VBSbO [P4/nmm] was studied in r²SCAN, where its formation energy equals -0.42 eV per atom. Ta₂Au₂C [R-3m] was studied in SevenNet-l3i5 (machine-learned potential), where its formation energy equals -0.40 eV per atom.